DFT results

| Formula | Space group | System | Method | Remark | Result |
|---|---|---|---|---|---|
| B3PN2 | Cmcm | - | MGGAC | - | harmonic mean of the directional hole effective masses 0.419 m_0 |
| Ga2TeSe | Pnma | sheet, 1 layer | r2SCAN+D3(BJ) | doubtful | harmonic mean of the directional hole effective masses 2.767 m_0 |
| O8Sn3Zr | Immm | - | HSE06 | - | harmonic mean of the directional hole effective masses 1.571 m_0; SnO2–ZrO2 mixing energy (P42/mnm endmembers as reference) 20.51 meV per atom |
| Cl6CsLiTe | P312 | - | BLYP+D3(BJ) | doubtful | harmonic mean of the directional hole effective masses 5.573 m_0 |
| HgPo | P3121 | - | TASK | - | harmonic mean of the directional hole effective masses 0.777 m_0 |
| Ag2AsS4Tl | I222 | - | r2SCAN | - | harmonic mean of the directional hole effective masses 0.464 m_0 |
| AgCuLi10O8 | C2/m | - | r2SCAN | doubtful: two programs disagree under PBEsol | harmonic mean of the directional hole effective masses 4.270 m_0 |
| Hf2NiPtSi2 | R3m | - | r2SCAN | - | harmonic mean of the directional hole effective masses 0.632 m_0 |
| GaAl4N5 | I4/m | - | LDA | doubtful | harmonic mean of the directional hole effective masses 0.605 m_0 |
| F7In2K | Cmmm | - | PBEsol | doubtful | harmonic mean of the directional hole effective masses 3.284 m_0 |
| Te2As2Se | R-3m | - | LAK | doubtful | harmonic mean of the directional hole effective masses 0.245 m_0 |
| MgMoO6Te | P21212 | - | EV93 | doubtful | harmonic mean of the directional hole effective masses 3.673 m_0 |
| CuF4Pb | C2/m | - | optPBE-vdW | doubtful | harmonic mean of the directional hole effective masses 2.006 m_0 |
| Al3As4Ga2P | R3m | - | LDA | - | harmonic mean of the directional hole effective masses 0.184 m_0 |
| Mo2SSeTe2 | Cm | ultrathin sheet, 3-layer | rVV10 | - | harmonic mean of the directional hole effective masses 1.632 m_0 |
| PtSe4Zr | C2/m | - | EV93 | - | harmonic mean of the directional hole effective masses 0.678 m_0 |